DFT results

At the LAK ΔSCF on r2SCAN geometries level, an O atom (neighbours Ga at 1.83 Å (which has 4 O), Zn at 1.96 Å (4 O), Zn at 2.10 Å (5 O), Zn at 2.19 Å (3 O); 2.8 Å from the defect) at interstitial H (charge -1; as H on metal; nearest metals Zn at 1.6 Å, Zn at 1.6 Å, Ga at 2.7 Å, Ga at 3.0 Å and Ga at 3.4 Å) in amorphous Ga-Zn oxide (Ga:Zn = 1:1) (remark: not checked against measurements; a learned potential made the glass; usually not the lowest form at this charge; includes a lasting rearrangement of the glass; without the cell's charged background, about 0.2 eV higher per unit of positive charge) shows a core-electron binding energy shift ΔCEBE of O 1s from the O mean in the defect-free film of 0.18 eV.
According to HSE, vanadium on the gallium site in α-Ga2O3 in R-3c, No. 167 has a nearest-neighbour distance dNN of V (neighbour: O), charge -1 of 2.06 Å and a displacement of V from the lattice site in charge state -1 of 0.05 Å.
According to r2SCAN with HSE06 band edges, gadolinium on the aluminum site in ordered In0.25Al0.75As in P-43m, No. 215 (ordered alloy, chemical potentials referenced to the elemental phases) (remark: the guest's 4f shell is frozen; not checked against measurements) has a midgap formation energy of -0.40 eV and a lowest-formation-energy charge state at midgap of 0.00 e.
At the HSE level, chromium on the cadmium site in zincblende CdTe (remark: spin-orbit coupling matters here, and is left out; less sure for a partly filled d or f shell; a charge may not be stable; this method missed its lab check) shows a (0/1+) defect level above the top of the valence band of 0.03 eV and a (0/1+) defect level below the bottom of the conduction band of 1.54 eV.
According to r2SCAN+rVV10//rev-vdW-DF2, the SiHCl3* → SiHCl2* + Cl* elementary reaction on Si-terminated NiSi2 ((111) facet) with an Cl precoverage of 8.7 per nm² (cell cross-section 1.15 nm^2) (remark: not checked against measurements; the surface itself rearranges; the layer rearranges into a higher form than its reference, and a lower one may exist; an adsorbed state may be short-lived) has a ΔrE for separately adsorbed species of 2.07 eV.
According to rev-vdW-DF2, the band of the antisymmetric Si-C stretch of CH3 bonded to Si (mixed with the rock of CH3 bonded to Si; one mode per cell) at the reacting site after the step SiMe3Cl → SiMe3* + Cl* on pristine (0001) facet of alpha-Al2O3 (supercell cross-section 1.4 nm²) (remark: other bonds also changed, which the equation doesn't show; the product may have lower forms) has an average bond length for the stretching mode of 1.864 Å.
At the r2SCAN with half a core hole level, an O atom (neighbours Ga at 1.83 Å (which has 4 O), Ga at 1.84 Å (4 O), Zn at 1.96 Å (4 O)) in amorphous Ga-Zn-O with Ga:Zn = 1:5 (quenched structure 4, no defects, broadening of 1 eV, energy axis shifted so the ZnO peak matches experiment) (remark: such values missed their lab check; a learned potential made the glass) shows a rising-edge energy at 0.25 Mb in the O K-edge absorption spectrum of 532.42 eV, a centre of gravity of the oxygen K-edge X-ray absorption spectrum over 528–548 eV of 539.39 eV, a location of the 1st of 2 maxima in the O K-edge absorption cross-section of 534.5 eV and a photon energy of O K-edge absorption peak 2 of 2 of 538.5 eV.
According to r2SCAN + defect scattering theory, the defect formed when O substituted on the Al site rearranges in LiAl in Fd-3m, No. 227 (remark: not checked against measurements; may not be converged with the cell's size; a host atom left its site as it relaxed; probably only metastable against splitting into two defects) has a dilute-limit defect resistivity per at.% of 163 μΩ cm per at.%.